Ge3HfLa2Rh4 (P-4m2, tetragonal) / DFT (r2SCAN) / shear modulus G: 45.7 GPa / Young's modulus (Y): 123 GPa / Poisson's ratio: 0.35 / D_calc: 9.39 g cm⁻³ / K: 137 GPa / elastic anisotropy (universal index): 0.20
AgBr4K2Rb (Cmcm, orthorhombic) / r2SCAN+rVV10 / E(VB) − E(VB−1): 0.00 eV
Ba5Ho8O21Zn4 (I4/m, tetragonal) / DFT (r2SCAN) / CBM effective mass: 2.20 m0
Ca4PdGa (C2/c) / DFT (r2SCAN) / magnetic moment: 0.06 μ_B/atom
Ge4Y3Zn4 (Immm, orthorhombic) / DFT (r2SCAN) / number of 4p electrons per germanium atom in filled states: 3.6 / occupied Ge 4p band centre relative to EF: -3.51 eV
CoIn2IO8 (Cmmm) / DFT (r2SCAN) / me* (DOS): 21 m0 / conduction band effective density of states Nc at 300 K: 2.5e+21 per cm³ / E(next same-spin CB) − E(lowest CB): 0.17 eV / effective mass (holes): 2.3 m0 / density-of-states mass md* for holes: 9.0 m0 / effective density of states for holes at T = 300 K: 6.8e+20 per cm³
GaIr4Zn2Zr (P4/mmm, tetragonal) / DFT (r2SCAN) / volume per atom: 14.6 Å^3/atom
C6H20CuNiO16 (P-1, triclinic) / r2SCAN+U+rVV10 / mean Bader basin volume V_Bader of Cu: 9.2 Å^3 / mean Bader basin volume V_Bader of Ni: 9.0 Å^3 / mean Bader basin volume V_Bader of H: 2.5 Å^3 / mean Bader basin volume V_Bader of C: 6.1 Å^3 / mean Bader basin volume V_Bader of O: 15.6 Å^3